Simulation summary

At the r²SCAN level, ThPb in I41/amd, No. 141 shows a net spin moment of 0.00 μ_B/atom.